DFT results

1. second transition state in the aqueous cleavage of the Si-Si bond of SiH2(OH)-SiF3 (a cluster model of silicon) by water, 3 further explicit waters, in pure water, associative path; at this point: H transfer: B3LYP-D4/C-PCM internuclear distance of the scissile Si–Si bond to the leaving group 2.531 Å, magnitude of the imaginary vibrational frequency 438 cm^-1
2. gaseous SiBr2, name: dibromosilylene: ωB97M-V//ωB97X-D3(BJ) E(cation//cation) − E(cation//neutral) -0.42 eV, energy change on structural relaxation of the anion after vertical electron attachment -0.26 eV
3. CrB-type vanadium monoboride, (001) single crystal, transport along [100], fully diffuse surface scattering (p = 0): r2SCAN + a Boltzmann size-effect model (remark: not checked against measurements; its bulk resistivity comes from a calculation that missed its lab check) ρ_film (5 nm, 295 K) 32.6 uOhm cm, ρ_film (10 nm, 295 K) 23.7 uOhm cm, ρ_film (20 nm, 295 K) 18.6 uOhm cm
4. clean TiN(100), reaction Ru(PhEt)(Et-chd) → Ru(PhEt)* + Et-chd* (Ru(PhEt)(Et-chd) = (1-ethyl-1,4-cyclohexadiene)(ethylbenzene)ruthenium) at a full inhibitor layer of butylphosphonic acid (bound by BuPO3H2 → PC4H10O3* + ½ H2; 5.6 per nm²), in-plane cell area 1.78 nm², pressure of the gas 10 Pa: transition-state theory on rev-vdW-DF2//r2SCAN+rVV10 (remark: not checked against measurements; a structure isn't fully relaxed; a surface atom is drawn up, over an unknown barrier; from a constrained structure, not a true saddle; its electronic state is in doubt; with estimated vibrations) log k (base 10, k in s⁻¹) for the surface reaction from the adsorbed state at 250 °C -93.9
5. amorphous HfO₂ bearing 6.7 OH per nm², with adsorbed HfF₄, coverage 0.84 × 10¹⁴ cm⁻², molecular state: r2SCAN+rVV10 (remark: one small patch, and a learned potential made the glass) adsorbate charge state from Bader charge analysis (net charge, electron gain negative) -0.21 e, vacuum level shift upon adsorption 0.82 eV
6. tetragonal (P42/nmc) HfO2 with Sc on 18.8% of the cation sites and compensating vacancies on 4.69% of the O sites, stress-free, one quasi-random Hf26Sc6O61 cell: DFT (LDA) (remark: not checked against measurements; the tetragonal cell is distorted, and is tetragonal only on average; nearer to cubic than to tetragonal) ε∞ (mean) 5.10
7. aqueous half-reaction [RuOF4(OH)]⁻ + 2 H⁺ + 2 e⁻ ⇌ [RuF4(OH)(H2O)]⁻: ωB97M-V/SMD//B3LYP-D4 with no outer waters (remark: this method missed its lab check; the method's mean absolute error on like measurements is 0.49 V) standard half-cell reduction potential versus SHE 1.77 V
8. ruthenium monoaluminide in Pm-3m, #221, C at a vacancy trap on the Al sublattice, C with 4 Ru and 1 Al neighbors, including vacancy formation, C and Al chemical potentials from diamond and pure Al: r2SCAN+rVV10 on rescaled r2SCAN geometries (remark: not checked against measurements) E_sol (no ZPE) 4.00 eV
9. a-In-Ga-Zn-O (In:Ga:Zn = 2:3:1) containing an H_i defect, 174-atom supercell, sample 3: DFT-r2SCAN (remark: a learned potential made the glass; not checked against measurements; the RPA puts such levels lower in energy) charge transition level ε(+1/-1) below the CBM using the lowest-energy site of each charge state (-1 state restricted to the hydride) -0.83 eV
10. one N atom replacing one O atom in amorphous Ga-Zn oxide (Ga:Zn atomic ratio 1:5), O site with Ga–O = 1.82 Å and Zn–O = 1.94, 2.07, 2.11 Å before defect formation, EF = E_CBM, chemical potentials from ½N₂ and ½O₂: HISS (remark: a learned potential made the glass; not checked against measurements, and a related check on crystals missed; a single hole may be bound too weakly; one site in one model) energy of formation for charge state 0 5.02 eV
11. pyridine adsorbed on Ge(100)-(2×1), with one Cl on each dimer atom, coverage 0.78 × 10¹⁴ cm⁻², molecular state: r2SCAN+rVV10 (remark: a bond of the surface opens) shortest N(adsorbate)-Ge(surface) bond length 1.98 Å, largest adsorption-induced change in C-N bond length 0.012 Å, largest change in C–C bond distance upon adsorption -0.011 Å
12. p(2×2)-O/Ir(111) (0.25 ML, fcc hollow), S atom (bonded to H and C, and to Ir of the surface) of intact adsorbed MeSH, adsorbate coverage of 0.98 per nm²: r2SCAN ΔSCF on r2SCAN+rVV10 geometries (remark: not checked against measurements) core-level S 2p3/2 binding-energy shift (relative to S bonded to H and C in gaseous MeSH, after adding the adsorbate-free surface's work function) -0.13 eV, initial-state part of the S 2p3/2 shift (relative to S bonded to H and C in gaseous MeSH, after adding the adsorbate-free surface's work function) 2.97 eV, final-state (screening) part of the S 2p3/2 shift (relative to S bonded to H and C in gaseous MeSH, after adding the adsorbate-free surface's work function) -3.10 eV
13. CH₃C(CH₃)N adspecies on the Al termination of Al₃Ta(110): optB88-vdW//rev-vdW-DF2 (remark: the same calculation in rev-vdW-DF2 missed its lab check) formation energy E_f with respect to gaseous CH₄, NH₃ and H₂ 1.49 eV
14. nickel disilicide in Fm-3m, #225, Siᵢ, interstitial void site, not a split interstitial, lowest-energy configuration found: r2SCAN + dilute-defect thermodynamics with r2SCAN vibrations (remark: not checked against measurements; which defect holds an off-stoichiometry is unsure) log10 of the equilibrium defect concentration per lattice site at 400 °C in the stoichiometric crystal -25.8, lg cd at thermal equilibrium, 400 °C, +0.2 at.% Ni off stoichiometry, cd per lattice site -27.3, lg cd at thermal equilibrium, 400 °C, +0.2 at.% Si off stoichiometry, cd per lattice site -24.6
15. V₃GeC in Cmcm, #63, r²SCAN meta-GGA geometry, axes labelled b, c, a from longest to shortest: LAK + Boltzmann transport with a constant mean free path (remark: the same calculation in r2SCAN missed its lab check; so anisotropic that a polycrystal's value can lie far from the mean) normal Hall coefficient at 295 K (low field along a, negative for n-type conduction) -0.816 ×10⁻¹⁰ m³/C, weak-field ordinary Hall coefficient at 295 K with the magnetic field along the b axis -0.074 ×10⁻¹⁰ m³/C, low-field ordinary Hall coefficient RH at 295 K for B ∥ c -7.36 ×10⁻¹⁰ m³/C, directional mean of the ordinary Hall coefficient for ωcτ ≪ 1 at 295 K (RH < 0 for electrons) -2.75 ×10⁻¹⁰ m³/C
16. amorphous In-Ga-Zn oxide (In:Ga:Zn = 4:1:1), In atom (bonded to 5 O; 3.63 Å from the defect) at an O vacancy holding one H (charge -1; as H on metal; the missing O was bonded to 3 In and 1 Ga; nearest metals In at 1.6 Å, In at 1.7 Å, In at 2.5 Å, In at 3.3 Å and In at 3.4 Å): LAK on r2SCAN geometries (remark: such values missed their lab check, which had only other elements; a learned potential made the glass; it may ionize in a larger cell; metals trap two of the electrons, and in HSE06 such forms are almost never as stable as charge +1) ¹¹⁵In quadrupolar coupling constant C_Q -178 MHz
17. bare Ru(0001) surface, O atom (in O3Ru; bonded to Ru, and to 2 Ru of the surface) of the adsorbed product of the step RuO4 → RuO3* + O*, adsorbate coverage of 0.99 per nm²: PBEsol ΔSCF on r2SCAN+rVV10 geometries (remark: not checked against measurements; the product may have lower forms) O 1s XPS chemical shift referenced to O bonded to Ru in the free RuO₄ molecule after addition of the adsorbate-free surface's work function -4.03 eV
18. CH₃CH₂CHC on Al/Ni-terminated NiAl(110): rev-vdW-DF2 (remark: this method missed its lab check) formation energy relative to CH₄(g) and H₂(g) 3.65 eV
19. methanol on clean Ti(0001), coverage 0.84 × 10¹⁴ cm⁻², molecular state: r2SCAN+rVV10 (remark: the slab's magnetism is unchecked; the slab's magnetism is probably much exaggerated; at best metastable, as a reacted form is lower in r2SCAN+rVV10; some Bader basins are ill defined) adsorbate charge state from Bader charge analysis (net charge, electron gain negative) -0.13 e
20. SiBr₃* → SiBr₂* + Br* on the Si-terminated (10-11) surface of hexagonal MoSi₂: harmonic transition-state theory on rev-vdW-DF2 (remark: this method missed its lab check on barriers; the surface itself rearranges) log₁₀ of the forward rate constant kf (s⁻¹) at 200 °C 11.6, log₁₀ of the forward rate constant kf (s⁻¹) at 300 °C 11.8, log₁₀ of the forward rate constant kf (s⁻¹) at 400 °C 12.0, lg(k_rev/s⁻¹) at 300 °C, site-normalised, unit coverages 3.6
21. amorphous InGaZnO_x (In/Ga/Zn molar ratio 2/1/1), In atom (bonded to 5 O; 3.80 Å from the defect) at interstitial H (charge +1; as a hydroxyl; nearest metals In at 2.6 Å, In at 2.8 Å, Ga at 2.8 Å, In at 2.9 Å and Ga at 3.1 Å): LAK on r2SCAN geometries (remark: such values missed their lab check, which had only other elements; a learned potential made the glass) ¹¹⁵In quadrupolar coupling constant C_Q 280 MHz
22. zinc-blende gallium monoarsenide, Wᵢ, charge 0, atom: As with 4 Ga at 2.44 to 2.50 Å and 1 W at 2.85 Å, 2.9 Å from the defect: r2SCAN ΔSCF (remark: such values missed their lab check; one k-point can split like atoms by about 0.3 eV) As 3d core-level shift relative to the perfect crystal -0.08 eV, initial-state component of the arsenic 3d XPS chemical shift, referenced to the defect-free host 0.00 eV, final-state contribution to the As 3d core-level shift relative to the perfect crystal -0.08 eV
23. zinc-blende SiGe in F-43m, interstitial C, an ordered alloy, charge 0, C2v symmetry: HSE06 at r2SCAN's lattice C–Si separation averaged over 2 neighbours of the defect's carbon atom (64-site supercell, single-k-point sampling) 1.786 Å
24. *SiH₂Br → *SiH₂ + *Br on t-WSi₂(112) (tetragonal phase, Si-terminated): harmonic transition-state theory on r2SCAN+rVV10//rev-vdW-DF2 (remark: the same calculation in rev-vdW-DF2 missed its lab check on barriers) log₁₀ of the forward rate constant kf (s⁻¹) at 200 °C 7.5, log₁₀ of the forward rate constant kf (s⁻¹) at 300 °C 8.3, log₁₀ of the forward rate constant kf (s⁻¹) at 400 °C 8.9, lg(k_rev/s⁻¹) at 300 °C, site-normalised, unit coverages 2.6